Simulation summary

r2SCAN+rVV10 run on ZnIn2SnSb4(102) surface (space group I-42m) finished: surface energy σ = 0.61 J/m^2
r²SCAN run on V2RuGe(111) surface (space group F-43m) finished: surface energy σ = 2.06 J/m^2
r²SCAN run on Th3Ge2(301) surface (space group P4/mbm) finished: surface energy σ = 1.38 J/m^2
r²SCAN run on Pt5Cu3(10-11) surface (space group R-3m) finished: surface energy σ = 1.70 J/m^2
r²SCAN run on hexagonal close-packed Ba(10-10) surface finished: surface energy σ = 0.34 J/m^2
r²SCAN run on Fe2NiGa inverse Heusler alloy(110) surface finished: surface energy σ = 1.96 J/m^2
r2SCAN+U+rVV10 run on Ni2SiO4 (space group Fd-3m), (100) surface (remark: may be polar) finished: surface energy σ = 2.64 J/m^2
r²SCAN run on Ag16AlB15Se32(110) surface (space group I-4) finished: surface energy σ = 0.19 J/m^2
r²SCAN run on SrAu2As4 (space group Fddd), (001) surface finished: surface energy σ = 0.37 J/m^2
GGA-PBEsol run on Co4AlGe3(01-12) surface (space group R3) finished: surface energy σ = 1.89 J/m^2
r²SCAN run on triclinic KGdMo2O8(01-1) surface finished: surface energy σ = 0.41 J/m^2
r²SCAN run on spinel ZnAl2S4(311) surface finished: surface energy σ = 0.69 J/m^2
r²SCAN run on YPdCu(021) surface (space group Cmcm) finished: surface energy σ = 1.30 J/m^2
r2SCAN+rVV10 run on Sc7As2Te2(031) surface (space group Imm2) finished: surface energy σ = 1.14 J/m^2
r²SCAN run on Li3MnGa4(114) surface (space group I4/mmm) (remark: perhaps lowered by a distortion) finished: surface energy σ = 0.74 J/m^2
r²SCAN run on HoTl(211) surface (space group Pm-3m) finished: surface energy σ = 0.95 J/m^2
r²SCAN run on Sc2ZrN(105) surface (space group Immm) finished: surface energy σ = 1.48 J/m^2
GGA-PBEsol run on Ti4BeN2(130) surface (space group Cmcm) finished: surface energy σ = 2.18 J/m^2
GGA-PBEsol run on W24Mo7Sn (space group Fm-3m), (210) surface finished: surface energy σ = 3.67 J/m^2
r²SCAN run on MoCoP(112) surface (space group Pnma) finished: surface energy σ = 2.07 J/m^2
r²SCAN run on YNiGe (space group Pnma), (101) surface, no spin finished: surface energy σ = 1.17 J/m^2
r2SCAN+rVV10 run on ordered CdSe0.75S0.25(010) surface (space group Pmn21) finished: surface energy σ = 0.45 J/m^2
r²SCAN run on Mn17Fe12(211) surface (space group I-43m) finished: surface energy σ = 1.92 J/m^2
r²SCAN run on Hf2Sb2H(001) surface (space group C2/m) finished: surface energy σ = 0.95 J/m^2
r²SCAN run on Gd2Ni3Si (space group P63/mmc), (10-10) surface finished: surface energy σ = 1.35 J/m^2
r²SCAN run on ZrAl2 (space group Fd-3m), (111) surface finished: surface energy σ = 1.61 J/m^2
r²SCAN run on SrY2Se3(10-12) surface (space group P-3m1) finished: surface energy σ = 0.51 J/m^2
r²SCAN run on LiAg15Al16Se8S24(1-10) surface (space group P1) finished: surface energy σ = 0.58 J/m^2
r²SCAN run on ScZrSb(001) surface (space group I4/mmm) finished: surface energy σ = 0.86 J/m^2
r²SCAN run on Y7V8SbO32 (space group I-4), (101) surface finished: surface energy σ = 0.99 J/m^2
r²SCAN run on PdAuPb(010) surface (space group Cmcm) finished: surface energy σ = 0.52 J/m^2
r²SCAN run on Cu15Zn4In(113) surface (space group P4/mmm) finished: surface energy σ = 1.43 J/m^2